r2SCAN+rVV10 predicts that the ZrSi2(001) [Cmcm]/Cu3NbS4(110) [P-43m] interface (remark: this method failed a lab check: work of separation) has a W_sep of 1.43 J/m^2.
r2SCAN+rVV10 with HSE06 band edges predicts that BaTe(100) [Fm-3m] deposited on CaCrO4(101) [I41/amd] has a valence band discontinuity ΔE_v (positive if higher in BaTe) of 3.35 eV and a conduction band discontinuity ΔE_c (positive if higher in BaTe) of 1.83 eV.
a dielectric-dependent hybrid+SOC predicts that the interface of β-Ga2O3 with β-Al1.25In0.25Ga0.5O3, (001) orientation, at the in-plane lattice constant of β-Al1.25In0.25Ga0.5O3 (remark: this method failed a lab check: barrier for holes) has a valence band discontinuity ΔE_v (positive if higher in β-Ga2O3) of 0.197 eV.
r2SCAN+rVV10 predicts that the BaPdS2(010) [Cmcm]/TlInS2(0001) [P63/mmc] interface has a W_sep of 0.525 J/m^2, a shortest nearest-neighbor distance across the interface of 2.93 Å and an interface dipole of -0.949 eV.
DFT-r2SCAN predicts that the (21-2) surface of Cu13Ag7 (P1) has a γ_surf of 1.20 J/m^2.
r2SCAN+rVV10 with HSE06 band edges gives Imma MgB7(001) on P63/mmc WSe2(0001) a valence band discontinuity ΔE_v (positive if higher in MgB7) of -0.0825 eV and a conduction band discontinuity ΔE_c (positive if higher in MgB7) of 0.655 eV.
r2SCAN+rVV10 predicts that the WP2(021) [Cmc21]/InGaSb2(100) [P-4m2] [zincblende (110)] interface has a shortest nearest-neighbor distance across the interface of 2.37 Å and an interface dipole of 0.915 eV.
DFT-r2SCAN gives Rb2SiAs2 (Ibam, #72) a theoretical density of 3.56 g/cm3, a formation energy with respect to competing phases of -96 meV per atom and a cohesion energy of 2.96 eV/atom.
dielectric-dependent PBE0 gives amorphous Hf0.5Sn0.5O1.22N0.52 on GaN (remark: a learned potential made the glass) a computed insulator band gap of 3.19 eV.
r2SCAN+rVV10 predicts that the Rh(111) [Fm-3m]/Sr3P2O8(0001) [R-3m] interface (remark: this method failed a lab check: work of separation) has a W_sep of 0.717 J/m^2.
r2SCAN+rVV10 with HSE06 band edges predicts that P63mc ZnO(10-10) on P-3m1 CaO2H2(0001) has a valence band discontinuity ΔE_v (positive if higher in ZnO) of 1.56 eV and a conduction band discontinuity ΔE_c (positive if higher in ZnO) of -2.07 eV.
r2SCAN with HSE06 band edges predicts that the IrSc–amorphous Al2O3 interface (remark: a learned potential made the glass; doubtful) has a hole injection barrier of 4.75 eV.